DFT results

crystal	symmetry	case	functional	remark	result
Hf3Fe4Ge2Si2	Immm	-	r²SCAN	-	Fermi-level DOS including spin-orbit effects 0.50 per eV per atom
intermetallic Sc₈Ru₂Au	Imm2, orthorhombic	-	r²SCAN	-	Sc 3d PDOS at E_F (states/eV/Sc atom) 0.70; Ru 4d PDOS at E_F (states/eV/Ru atom) 0.20; Au 5d PDOS at E_F (states/eV/Au atom) 0.053
NaFe(SeO4)2	C2/m	-	r2SCAN+U	-	mean-field ordering temperature 33 K; Θ_CW -31 K; energy width of the spin-wave spectrum 3.4 meV; maximum spin-wave velocity 2.8 km/s
Sr3Cu2Sc2O5S2	I4/mmm	-	r2SCAN shifted to the HSE06 gap	-	photon energy hν at the 1 per micron onset of direct absorption 3.15 eV; calculated absorption onset relative to the band gap 0.05 eV; photon energy hν at the 10 per micron onset of direct absorption 4.07 eV; linear absorption coefficient (direct transitions, 589 nm) 0.00 per μm; ideal solar cell efficiency η (thickness L = 0.5 μm, direct absorption) 3.0 %
Tl2TcBrCl6	P1	-	r2SCAN+rVV10	-	magnetic moment 0.2 μB per atom
YPdZn	P-62m	-	r²SCAN	-	optical absorption per unit volume of a small spherical particle in water between 400 and 700 nm 23 μm²/μm³; optical absorption per unit volume of a small spherical particle in water between 700 and 1350 nm 5.5 μm²/μm³
Bi1 Cl1 O3 Se1	P2₁2₁2₁, orthorhombic	-	r²SCAN	-	Bader volume averaged over Bi sites 19.4 Å^3; Bader volume averaged over Se sites 16.2 Å^3; Bader volume averaged over Cl sites 30.5 Å^3; Bader volume averaged over O sites 15.3 Å^3
copper nickel selenide CuNiSe₂	P-1, triclinic	-	r²SCAN	-	principal EFG component V_zz at the Cu site 2.95 ×10²¹ V/m²; asymmetry parameter of the electric field gradient at Cu 0.79; size of the Cu NMR quadrupolar coupling C_Q 15.7 MHz; max. NQR freq. (Cu) 8.64 MHz; principal EFG component V_zz at the Ni site -2.78 ×10²¹ V/m²; asymmetry parameter of the electric field gradient at Ni 0.97
intermetallic Y₅Sc₄	I4/mmm, tetragonal	-	r²SCAN	-	bulk modulus B 43 GPa
Cl1 Ge2 La3 S8	C2/c, monoclinic	-	r²SCAN	-	mean net atomic charge of La from Bader analysis 2.01 e; mean net atomic charge of Ge from Bader analysis 1.44 e; mean net atomic charge of S from Bader analysis -1.02 e; mean net atomic charge of Cl from Bader analysis -0.75 e
intermetallic Sc₅IrPt₂	Pbam, orthorhombic	Ir-193 Mossbauer data	r²SCAN	-	Ir isomer shift δ (vs. Ir metal) 2.85 mm/s
intermetallic SrAg₄Al₆	P-6m2, hexagonal	-	r²SCAN	-	ΔH_f -0.2 eV atom⁻¹
C₃₀H₂₈S₂	P-1, triclinic	-	r2SCAN+rVV10	-	mean net atomic charge of C from Bader analysis -0.05 e; mean net atomic charge of H from Bader analysis 0.03 e; mean net atomic charge of S from Bader analysis 0.32 e
intermetallic TaRh	P4/mmm, tetragonal	-	r²SCAN	-	Bader volume averaged over Ta sites 13.8 Å^3; Bader volume averaged over Rh sites 17.4 Å^3
intermetallic Y₄RhAu₃	P4/mmm, tetragonal	-	r²SCAN	-	Fermi-level DOS including spin-orbit effects 0.55 per eV per atom
strontium cerium oxide Sr₆CeO₈	Fm-3m, cubic	-	r²SCAN	-	mean atomic volume 18 Å³/atom
C5H5ClCuN3O2	P21/c	-	r2SCAN+rVV10	-	elastic modulus c44 14.4 GPa; elastic modulus c55 7.9 GPa; elastic modulus c66 3.1 GPa; elastic modulus c15 -1.4 GPa; elastic modulus c25 -1.4 GPa; elastic modulus c35 -10.5 GPa
intermetallic TiPdCuAl	F-43m, cubic	-	r²SCAN	-	optical absorption per unit volume of a small spherical particle in water between 400 and 700 nm 15 μm²/μm³; optical absorption per unit volume of a small spherical particle in water between 700 and 1350 nm 5.6 μm²/μm³
Cl1 Pb1 Se1	C2/m, monoclinic	-	r2SCAN+rVV10	-	mean energy of the filled chlorine 3p states measured from the valence band edge -3.28 eV
C₁₉H₂₄Cl₂N₂O₉	P1, triclinic	-	r2SCAN+rVV10	-	electron effective mass along the a axis 2.3 mₑ
NdIrIn2	Cmcm	-	r²SCAN	metallic, and in good metals electrons carry most of the heat	electron thermal conductivity k_e at room temperature (WF law) 18 W/mK; B/G ratio 2.98; P-wave velocity V_P 3.66 km/s; shear-wave speed c_s 1.76 km/s; average elastic wave velocity v_m 1.98 km/s; Debye temperature 208 K; lower limit of lattice thermal conductivity 0.50 W/mK
Br1 Cl4 Pb2 Tl1	C2/m, monoclinic	-	r2SCAN+rVV10 shifted to the HSE06 gap	-	long-wavelength limit of the optical refractive index n_∞ 2.19; high-frequency dielectric constant ε_∞ 4.81; refractive index at a wavelength of 589 nm 2.29; long-wavelength Δn 0.084; birefringence value (Δn) at λ = 589 nm 0.106; V-number 17
francium potassium ytterbium chloride Fr₂KYbCl₆	Fm-3m, cubic	-	r2SCAN+rVV10	-	electron DOS effective mass 7.7 mₑ; electron effective density of states (Nc) at room temperature 5.4e+20 cm⁻³; gap to the next-higher conduction band in the same spin channel 4.73 eV; separation between E_c↑ and E_c↓ 4.82 eV; effective hole mass 6.0 mₑ; hole density-of-states effective mass 4.2 mₑ
intermetallic MgZrAu₄	C2/m, monoclinic	-	r²SCAN	-	mean net atomic charge of Mg from Bader analysis 1.64 e; mean net atomic charge of Zr from Bader analysis 1.86 e; mean net atomic charge of Au from Bader analysis -0.88 e
intermetallic MoNiRh	Imm2, orthorhombic	-	r²SCAN	-	interband imaginary permittivity ε″ at 0.5 eV 48; interband imaginary permittivity ε″ at 0.75 eV 58; interband imaginary permittivity ε″ at 1 eV 50; interband imaginary permittivity ε″ at 1.25 eV 43; interband imaginary permittivity ε″ at 1.5 eV 45; interband imaginary permittivity ε″ at 2 eV 38
ScMnCo4	F-43m	-	r²SCAN	-	lightness in the CIE L*a*b* color space 81; redness (a*) 2; b* coordinate in CIELAB colour space 1; chroma C* 2
Tb3Ir3Ga8	Immm	-	r²SCAN	-	avg. Im ε_inter for λ from 800 to 2500 nm 31
palladium silver silicide Pd₂AgSi₄	R-3m, rhombohedral	-	r²SCAN	-	Pd 4d orbital occupancy per atom 9.2; normalized first moment of the occupied Pd 4d projected density of states about E_F -5.09 eV; Ag 4d orbital occupancy per atom 9.7; normalized first moment of the occupied Ag 4d projected density of states about E_F -5.15 eV; Si 3p orbital occupancy per atom 2.7; normalized first moment of the occupied Si 3p projected density of states about E_F -3.98 eV
intermetallic NiAu₃Zn	Cmcm, orthorhombic	-	r²SCAN	-	mean atomic volume 15 Å³/atom
MgIrO4	P21/c	-	r²SCAN	-	G-modulus 78.7 GPa; tensile modulus 204 GPa; Poisson's ratio ν 0.30; ρ_calc 7.18 g/cm³; hydrostatic bulk modulus 166 GPa; elastic anisotropy index Aᵁ 3.0
intermetallic Ta₄CoCu	P4/mcc, tetragonal	-	r²SCAN	-	plasma frequency ω_p 3.28 eV; Fermi-surface rms average of v_F 2.53 ×10⁵ m/s; ρλ 12.5 ×10⁻¹⁶ Ω m²; smallest principal plasma frequency 3.07 eV; maximum Drude plasma frequency 3.67 eV; resistivity × MFP along the best axis 9.82 ×10⁻¹⁶ Ω m²
barium rhodium oxide Ba₆Rh₅O₁₅	R32, rhombohedral	-	r²SCAN	-	Ba 5p orbital occupancy per atom 5.9; mean energy of the filled barium 5p states measured from the valence band edge -11.91 eV; Rh 4d orbital occupancy per atom 7.1; mean energy of the filled rhodium 4d states measured from the valence band edge -3.33 eV; O 2p orbital occupancy per atom 5.0; mean energy of the filled oxygen 2p states measured from the valence band edge -3.52 eV